[DD-RSH-CAM] AlLaBi2O6 (R3, rhombohedral): energy at which optical absorption first reaches 10 per micrometre = 4.785 eV, reflectance (589 nm) = 14.87 %, real refractive index (589 nm) = 2.255, k at 589 nm = 0.000, real refractive index (193 nm) = 2.885, k at 193 nm = 1.172
[rev-vdW-DF2] ε-MoO3, shear strain of +4.5% between the [100] and [010] directions: energy at which optical absorption first reaches 10 per micrometre = 2.879 eV, reflectance (589 nm) = 23.47 %, real refractive index (589 nm) = 2.879, k at 589 nm = 0.000, real refractive index (193 nm) = 1.835, k at 193 nm = 0.958 [measured: unstrained MoO3 (Pnma): refractive index = 2.3]